DFT results

wurtzite AlN (P63mc, #186), C_i, charge +3, spin 1/2, about C3v symmetry, nucleus: Al with 4 N at 1.81 to 1.94 Å and 1 C at 2.24 Å, 2.24 Å from the atom with the most spin, mean of 3 alike by r2SCAN on HSE06 geometries (remark: this charge is never the stable one; a lower, rearranged state exists; the isotropic part lacks core polarization) → isotropic component of the aluminum-27 hyperfine interaction 1.75 MHz, axial hyperfine coupling constant b of ²⁷Al with A∥ = a + 2b 0.38 MHz
clean α-Al2O3(0001) surface, ordered monolayer of the thiol C12H26S (R-SH → RS* + H*, R = dodecyl, H* on a surface anion), 3.41 molecules per nm², 2 per cell by r2SCAN+rVV10 on rev-vdW-DF2 geometries (remark: this kind of calculation missed its lab check; such changes were mostly too negative) → ΔΦ (vacuum level shift, no band bending) 1.13 eV
amorphous InGaZnO4 of low density (5.53 g/cm³), Ga atom (neighbours O at 1.85, 1.89, 1.91 and 2.03 Å; H at 1.69 Å; nearest metal In at 2.95 Å; 1.69 Å from the defect) at an O vacancy holding one H (charge -1; as H on metal; the missing O was bonded to 3 In and 1 Ga; nearest metals Ga at 2.0 Å, In at 2.2 Å, In at 2.3 Å, In at 2.7 Å and In at 3.0 Å) by r²SCAN (remark: not checked against measurements; a learned potential made the glass; metals trap two of the electrons, and in HSE06 such forms are almost never as stable as charge +1; without the cell's charged background, about 0.2 eV higher per unit of positive charge; with the core hole its sign may differ) → initial-state Ga 1s binding energy relative to the average for gallium in the defect-free film -0.10 eV, Ga 1s binding energy shift in the initial-state approximation, relative to the same atom without the defect 0.26 eV
gaseous AlHBr, name: bromohydridoaluminium by ωB97M-V//ωB97X-D3(BJ) → Al 3p contribution to the orbital from which the electron is removed in vertical ionisation 34 %, Al 3s contribution to the orbital from which the electron is removed in vertical ionisation 32 %, Br 4p contribution to the orbital from which the electron is removed in vertical ionisation 14 %, H 1s contribution to the orbital from which the electron is removed in vertical ionisation 13 %, fraction of the vertically ionized orbital outside the occupied free-atom shells 7 %, r.m.s. radius of the orbital that loses an electron on vertical ionisation 1.9 angstrom